Compound, System, Method, Remark, "ΔE_rxn per molecule (vs uncoated surface + gas, negative if favourable) [eV]", Work function of the unfunctionalized surface [eV]
unmodified copper (111), "ordered monolayer of the carboxylic acid C13H26O2 (R-COOH → RCOO* + ½ H2, R = dodecyl), surface density 4.55 molecules per nm², 1 in each cell", BEEF-vdW on rev-vdW-DF2 geometries, not checked against measurements, -1.22, 4.98